| formula | symmetry | system | functional | remark | result |
|---|---|---|---|---|---|
| ZrS2 (zirconium disulphide) | P-3m1 | 1T, (0001)[2-1-10] shear, other stresses relaxed | optB88-vdW | not checked against measurements; the indices depend on the axes' setting, which may be turned 180° about c from the usual one | engineering shear strain at the peak stress 8.8 % |
| WC (tungsten monocarbide) | P-6m2 | vacancy-mediated platinum diffusion, occupying the W lattice site, associated with a missing W atom | r²SCAN | not checked against measurements; activation energies built on it missed their lab check | migration barrier (within the (001) plane) 4.09 eV; upper bound on the migration barrier (in all three dimensions) 4.54 eV; top of the highest hop in which the guest moves (above the lowest guest-vacancy pair) 3.64 eV |
| a-SiO2/a-InGaZnO4 stack | - | O atom (bonded to 1 H at 1.04 Å and 2 Ga at 1.84 to 1.98 Å; bonded to the added H; 4.6 Å into the amorphous InGaZnO4 from the interface) at a Ga vacancy with added 3 H (charge 0; 3.0 Å into the amorphous InGaZnO4 from the interface) in a stack | r2SCAN ΔSCF on HSE06 geometries | atoms' shifts narrowly missed their lab check; one small model of the interface; includes a wider rearrangement of the stack; an unsure alignment; atoms move off their sites | core-level O 1s binding-energy shift (relative to the same atom without the defect) 0.11 eV |
| amorphous In-Ga-Zn-O (In:Ga:Zn = 1:1:2) | - | Zn atom (neighbours O at 1.91, 1.97, 1.98 and 2.06 Å; nearest metal Zn at 2.89 Å), pristine structure from quench run 7 | r²SCAN | not checked against measurements; a learned potential made the glass | initial-state Zn 1s binding-energy shift (relative to its element's mean in the defect-free film) -0.31 eV |
| hydrogen-terminated silicon (100) in the 2×1 reconstruction (one H at each end of every dimer) | - | one impact of a neutral 50 eV Ar atom, impact at θ_i = 75°, aimed 1.61 Å off H lying 1.4 Å above the top and 0.75 Å off H lying 1.4 Å above the top, slab held at 0 K, depths counted downward from the highest host atom, negative above it | r2SCAN molecular dynamics | one trajectory, not a mean | kinetic energy of the projectile (at 25.9 fs) 50.02 eV; kinetic energy of the projectile (at 30.1 fs) 49.93 eV; kinetic energy of the projectile (at 64.7 fs) 40.85 eV; kinetic energy of the projectile (at 91.2 fs) 36.65 eV; kinetic energy of the projectile (at 96.9 fs) 35.39 eV; kinetic energy of the projectile (at 137.1 fs) 35.78 eV |
| α-quartz SiO2(10-10) with a vicinal OH density of 7.6 per nm² | - | band of the antisymmetric Si-O stretch of O bonded to two Si (one mode per cell) at the reacting site after the step O-H* + SiMe3(NMe2) → O-SiMe3* + HNMe2, 1.3 nm² supercell | GGA-PBEsol | such values missed their lab check in r2SCAN+rVV10; the product may have lower forms | harmonic wavenumber 981 cm-1 |
| H2 on MeCp-covered Ru(0001) (MeCp coverage 2.5 nm⁻²) | - | 1.59 nm² surface supercell | RPBE//rev-vdW-DF2 | the same calculation in rev-vdW-DF2 missed its lab check on clean surfaces; an adsorbed state may be short-lived; it may split as it lands; the clean surface's cell may differ in width | change in adsorption energy from the clean surface (positive if weaker) 0.28 eV |
| amorphous In-Ga-Zn-O (In:Ga:Zn = 3:2:1) | - | Zn atom (bonded to 4 O; 3.64 Å from the defect) at interstitial H (charge +1; as a hydroxyl; nearest metals In at 2.6 Å, In at 2.7 Å, In at 2.7 Å, Ga at 2.8 Å and In at 3.0 Å) | r²SCAN | not checked against measurements; a learned potential made the glass; without the cell's charged background, about 0.2 eV higher per unit of positive charge; with the core hole its sign may differ | initial-state Zn 1s binding-energy shift (relative to its element's mean in the defect-free film) 0.60 eV; initial-state Zn 1s binding-energy shift (relative to the same atom without the defect) 0.25 eV |
| gas-phase reaction Al(Me-amd)I2 → AlI2 + Me-amd | - | Me-amd: N,N'-dimethylacetamidinate | a collision-limit estimate on CCSD(T)//PBE0-D3(BJ) with Lindemann falloff | not checked against measurements; the program warned about an electronic state | log10 of an upper bound on the rate constant in s⁻¹ (300 °C, in 100 Pa of N2) -25.7 |
| H2O(aq) + Sc(OH)2(OScCl2(H2O))(H2O)(aq) → ScCl2(OH)(H2O)(aq) + Sc(OH)3(H2O)(aq) | - | in pure water, 1 M undissociated molecules, continuum solvation only | ωB97M-V/C-PCM//B3LYP-D4 | checked against only a few measurements | Gibbs energy of reaction at 25 °C 33.8 kJ/mol |
| the reaction SiH2I2* → SiH2I* + I* on Co/Si-terminated CoSi(100) precovered with 8.5 Cl per nm² | - | 1.17 nm² cell | optB88-vdW//rev-vdW-DF2 | the same calculation in rev-vdW-DF2 missed its lab check on clean surfaces' barriers; the saddle has no imaginary mode on a rigid slab; the surface itself rearranges; the layer rearranges into a higher form than its reference, and a lower one may exist; the barrier may be too low, as DFT didn't follow the whole path; it binds differently on the clean surface | energy of the transition state less that on the clean surface, both relative to the gas 4.38 eV |
| the product complex of the gas-phase abstraction Co(acac)2 + O → Co(CH3C(O)CHC(CH2)O)(acac) + OH | - | sextet; acac: acetylacetonate | r2SCAN-D4//ωB97X-D3(BJ) | not checked against measurements | enthalpy at 298 K relative to the separated reactants -242.1 kJ/mol |
| distorted form of the adsorbate-free c-TaN(100) surface | - | Si atom (in C3H9Si; bonded to 3 C, and to N of the surface) of reacted SiMe3(OMe) (split into C3H9Si (on N) and CH3O (on Ta)), adsorbate coverage of 0.65 per nm² | r2SCAN+rVV10 | the thin slab distorts; the surface is metastable, as it has a lower form; other products may be lower | shortest bond length Si-C 1.87 Å; longest bond length Si-C 1.89 Å; bond length Si-N (to the surface) 1.77 Å; height above the adsorbate-free surface's top heavy atom 2.1 Å |
| bare Cu(111) surface | - | N atom (bonded to 2 H and C, and to Cu of the surface) of intact adsorbed tBuNH2, adsorbate coverage of 1.14 per nm² | r2SCAN ΔSCF on r2SCAN+rVV10 geometries | its lab check passed, but had no case like this | core-level N 1s binding energy (from the Fermi level, calibrated to one measured line) 399.52 eV |
| GeH(GeH3)(OH)-GeH3 + HF + H3O⁺ in water, Ge-Ge bond cleavage (cluster model of germanium) | - | direct mechanism without adduct formation, not the lowest-energy route found, 3 extra explicit waters, 1 mol L⁻¹ pre-associated etchant | LC-ωPBE-D3(BJ)/SMD//B3LYP-D4 | this method missed its lab check; the vibrations don't confirm a saddle; ωB97M-V's barriers for Ge and SiGe are far above those from measured etch rates | Gibbs energy barrier at 25 °C (largest rise from the reactants or any minimum reached first) 169.4 kJ/mol |
| the gas-phase reaction Hf(CH3O)(MeCp)2(CH3) + B(OH)(OSiH3)2 → Hf(OB(OSiH3)2)(CH3O)(MeCp)2 + CH4 | - | second reactant: a molecular model of boron's hydroxyl; surface modeled: silica | ωB97M-V//ωB97X-D3(BJ) | another of the model's groups binds in the highest saddle, which may lie too low | Eckart tunneling factor at the highest transition state (100 °C) 2.4; Eckart tunneling factor at the highest transition state (200 °C) 1.7; Eckart tunneling factor at the highest transition state (300 °C) 1.4; Eckart tunneling factor at the highest transition state (400 °C) 1.3 |
| Si0.5Ge0.5(100)-(2×1), with one Cl on each dimer atom | - | one impact of a neutral 35 eV Ar atom, incident along the normal, aimed at a point 0.1 Å from the highest Si atom, on a line that passes 0.64 Å from Cl 1.9 Å above the top and 0.10 Å from Si at the top, slab at 0 K, at the moment of the greatest force on the projectile | r²SCAN | not checked against measurements; one trajectory, not a mean | potential energy (relative to the slab at rest and the projectile far away) 15.54 eV |
| InGaZnO4 (indium gallium zinc oxide) | P2/m | aluminum–vacancy defect pair (AlGa–VGa), ordered cation arrangement, net magnetization 0 μB (q = -1), 1 μB (q = -2), local-minimum rather than ground-state structure for q = -1 | HISS | one charge is never the lowest (negative U); a lower electronic state was found; one vibration describes it poorly; from an extrapolated curve; such values missed their lab check | Huang Rhys factor (charge -2, from the geometry of charge -1) 140 |
| amorphous In-Ga-Zn-O (In:Ga:Zn = 3:1:2) | - | In atom (bonded to 6 O; 3.78 Å from the defect) at an O vacancy holding one H (charge +1; as H on metal; the missing O was bonded to 1 In and 2 Zn; nearest metals Zn at 1.9 Å, Zn at 2.0 Å, In at 2.1 Å, In at 3.3 Å and Ga at 3.4 Å) | LAK on r2SCAN geometries | such values missed their lab check, which had only other elements; a learned potential made the glass | quadrupole coupling C_Q of ¹¹⁵In -254 MHz |
| Bi3SbTe6 | R-3m | hydrogen in an interstitial position (H_i), alloy with ordered site occupancies | DD-RSH-CAM | - | distance from the H atom to its nearest neighbour, Te (charge +1) 1.75 Å; distance from the H atom to its nearest neighbour, Sb (charge -1) 1.72 Å |
| Ta/Os(0001) (single adatom) | - | - | transition-state theory on RPBE with r2SCAN+rVV10's prefactor | the same calculation in r2SCAN+rVV10 missed its lab check on barriers | rate per path of hopping in the easiest direction (25 °C) 760 s⁻¹; rate per path of hopping in the easiest direction (100 °C) 61000 s⁻¹; rate per path of hopping in the easiest direction (250 °C) 9.1e+06 s⁻¹; rate per path of hopping in the easiest direction (400 °C) 1.5e+08 s⁻¹ |
| IrO2 (iridium(IV) oxide) | P4_2/mnm | vacancy-mediated cobalt diffusion, occupying the Ir lattice site, associated with a missing Ir atom | RPBE on r2SCAN geometries | not checked against measurements | solute-vacancy binding energy (positive if they attract) 0.01 eV |
| S diffusion along the coincidence-site-lattice interface between Mo(110) and Ti-terminated TiN(111) | - | 14:13 heterointerface supercell, azimuthal angle 0.8°, misfit strain of 0.2% and -2.7% accommodated in TiN | RPBE | the same calculation in r2SCAN missed its lab check; an idealized interface | segregation energy from its most stable site in bulk Mo (negative if bound) -1.28 eV |
| clean Ge(001)-(2×1) surface, ε_xx = ε_yy = −3.0% | - | neutral Sb atom on Ge's site, surface cell area 1.20 nm² | r2SCAN+rVV10 | the reference has a trapped carrier, so it depends on that one's depth | mean length of the Sb atom's bonds to the host (in the second atomic layer) 2.65 Å; mean length of the Sb atom's bonds to the host (in the third atomic layer (between the dimer rows)) 2.62 Å; mean length of the Sb atom's bonds to the host (in the third atomic layer (under a dimer row)) 2.75 Å; mean length of the Sb atom's bonds to the host (in the fourth atomic layer (between the dimer rows)) 2.62 Å; mean length of the Sb atom's bonds to the host (in the fourth atomic layer (under a dimer row)) 2.59 Å; mean length of the Sb atom's bonds to the host (in the sixth atomic layer) 2.60 Å |
| an O vacancy holding one H in amorphous In-Ga-Sn-Zn oxide (In:Ga:Sn:Zn = 2:1:1:2) | - | mean over sites | HSE06 (relaxed in HSE06) | a learned potential made the glass; not checked against measurements; leaves out levels buried in the valence band, so may be too shallow; some of its traps are shallow in r2SCAN, and may ionise in a larger cell | filled Kohn-Sham defect level relative to the conduction band minimum (charge -1) -0.88 eV |
| Pt (platinum) | Fm-3m | sulfur in an interstitial position (S_i), minimum-energy position, for H2S decomposing to dissolved S and free H2 | r2SCAN+rVV10 on rescaled r2SCAN geometries | not checked against measurements; run without spin, though r2SCAN would give the crystal moments; the small cell strains the interstitial, raising its energy | solution energy (without zero-point energy) 2.62 eV; solution energy (with zero-point energy from r2SCAN) 2.57 eV |
| ferroelectric lithium metaniobate | R3c | chlorine in an interstitial position (Cl_i) | HSE | a lower state may be missing; the guest may have taken a host atom's site; a further charge may be stable; this method missed its lab check | highest stable charge 5 e |
| gas-phase ligand-exchange reaction NiCl2 + SiH(CH3)3 → NiHCl + SiCl(CH3)3 | - | - | transition-state theory with Eckart tunneling on r2SCAN-D4//ωB97X-D3(BJ) | not checked against measurements | log10 of the rate constant in cm³ molecule⁻¹ s⁻¹ (100 °C, high-pressure limit) -17.3; log10 of the rate constant in cm³ molecule⁻¹ s⁻¹ (200 °C, high-pressure limit) -16.5; log10 of the rate constant in cm³ molecule⁻¹ s⁻¹ (300 °C, high-pressure limit) -16.0; log10 of the rate constant in cm³ molecule⁻¹ s⁻¹ (400 °C, high-pressure limit) -15.6 |
| H3PO4-mediated Si–O bond scission in the SiO2 model cluster Si(OSiH3)F2-OSiH3 in water | - | no extra explicit H2O, [etchant] = 1 M, associative mechanism | r2SCAN-D4/SMD//B3LYP-D4 | this method missed its lab check | Gibbs energy barrier at 25 °C (largest rise from the reactants or any minimum reached first) 55.0 kJ/mol; log10 of the Eyring rate per bond in s⁻¹ (25 °C, 1 mol/L of etchant) 3.2 |
| gaseous CuCp(NCMe) | - | name: (acetonitrile)(cyclopentadienyl)copper | B2GP-PLYP-D3(BJ)//ωB97X-D3(BJ) | not checked against measurements | anion vertical detachment energy (the anion is rearranged) 2.10 eV |
| m-hafnium dioxide | - | aluminum–barium defect pair (AlHf–BaHf), charge -3, atom: O with 1 Al at 1.78 Å, 1 Hf at 2.01 Å and 1 Ba at 2.43 Å, 1.8 Å from the defect | r2SCAN ΔSCF | such values missed their lab check | core-level O 1s binding-energy shift (relative to the same site in the perfect crystal) -1.56 eV; core-level O 1s binding-energy shift (relative to the mean over O's sites in the perfect crystal) -1.80 eV; initial-state part of the O 1s shift (relative to the same site in the perfect crystal) -1.73 eV; final-state (screening) part of the O 1s shift (relative to the same site in the perfect crystal) 0.17 eV |
| HfSi2 (hafnium disilicide) | Cmcm | free-standing wire, 0.41 nm across and running along [001],, 3 atoms per unit cell, composition HfSi2 | RPBE on rescaled r2SCAN geometries | this method missed its lab check on elements' work functions | work function 4.06 eV |